DFT results

compound	system	method	remark	stable defect charge state q from VBM to CBM of Si [e]
Si dangling bond (backed by two Si and one O) with added H near the interface of Al-doped HfO2/SiO2 on Si(001)	0.5 Å from the bottom SiO₂/Si(001) interface (interface 4), on the Si side	r2SCAN	one site in one model; shallow levels aren't counted; a lower structure may be missing	0.00